Calculated properties

According to r2SCAN, hexagonal Ba3SrNb2O9 (space group P6_3/m, No. 176) has a bulk modulus of 90 GPa.

According to r2SCAN+rVV10 shifted to the HSE06 gap, monoclinic Ag3AlSe3 (space group P2_1/c, No. 14) has a refractive index at long wavelengths of 2.74, an electronic permittivity of 7.50, a refractive index at 589 nm of 3.13, a birefringence at long wavelengths of 0.184, a birefringence at 589 nm of 0.227 and an onset of direct absorption at 1 per μm of 2.08 eV.

According to r2SCAN, monoclinic Na2Si3O7·H2O (space group P2_1/c, No. 14) has an elastic constant (C44) of 32.7 GPa, an elastic constant (C55) of 36.9 GPa, an elastic constant (C66) of 28.7 GPa, an elastic constant (C15) of 3.8 GPa, an elastic constant (C25) of -1.2 GPa and an elastic constant (C35) of -10.8 GPa.

According to r2SCAN, orthorhombic NdOsO4 (space group Pna2_1, No. 33) has a mean Bader basin volume (Nd) of 16.3 Å³, a mean Bader basin volume (Os) of 10.9 Å³ and a mean Bader basin volume (O) of 12.6 Å³.

At the r2SCAN level, orthorhombic TiNb6Au (space group Amm2, No. 38) shows a states at Fermi level with spin-orbit coupling of 0.77 per eV per atom.

At the HSE06 level, orthorhombic CaGaB3O7 (space group Cmme, No. 67) shows a theoretical band gap of 6.75 eV.

At the r2SCAN level, K2Sc2P2O (space group I4/mmm) shows a hole mass (in the ab plane) of 1.4 m_e and a hole mass (along c) of 0.66 m_e.

At the r2SCAN+U level, orthorhombic Al2VO5 (space group Cmcm, No. 63) shows an electron density of states mass of 1.6 m_e, an effective density of conduction states at 300 K of 5.3e+19 per cm³, a distance to the next conduction band of its spin of 0.05 eV, a distance to the conduction bottom of the other spin of 0.86 eV, a hole mass of 3.7 m_e and a hole density of states mass of 3.1 m_e.

According to r2SCAN, monoclinic HfNb5C6 (space group C2/m, No. 12) has a colour CIELAB (L*) of 68, a colour CIELAB (a*) of 7, a colour CIELAB (b*) of 7 and a colour CIELAB (C*) of 10.

According to r2SCAN, BaMgPd2Ga2 (space group P-3m1) has a states at the Fermi level of 0.51 per eV per atom.

According to r2SCAN+rVV10, the Mössbauer signal from 121Sb nuclei in monoclinic AuSbI4 (space group C2/c, No. 15) has an isomer shift against InSb (Sb) of -8.34 mm/s, a quadrupole coupling (Sb) of -0.67 mm/s, a field gradient Vzz (Sb) of 1.52 ×10²¹ V/m² and a field gradient's asymmetry (Sb) of 0.05.

At the r2SCAN level, orthorhombic BaPd3F9 (space group C222_1, No. 20) shows a distance to the next valence band of its spin of 0.00 eV.

According to r2SCAN, tetragonal ordered CuSn0.5Ge0.5As2 (space group I-4, No. 82) has an electrons per atom (filled shells, Cu 3d) of 9.7, a band centre from the Fermi level (filled shells, Cu 3d) of -3.00 eV, an electrons per atom (filled shells, Sn 5s) of 1.4, a band centre from the Fermi level (filled shells, Sn 5s) of -7.66 eV, an electrons per atom (filled shells, Sn 5p) of 2.2 and an electrons per atom (filled shells, Ge 4s) of 1.4.

According to r2SCAN, tetragonal BiAlO3 (space group I4/mcm, No. 140) has an electron mass (in the ab plane) of 0.21 m_e and an electron mass (along c) of 0.40 m_e.

At the r2SCAN level, monoclinic Y6SnGe2S3 (space group C2/m, No. 12) shows a mean interband ε2 from 800 to 2500 nm of 15.

At the r2SCAN level, KNa4Cl5 (space group R-3m) shows a volume of 23.7 Å³/atom.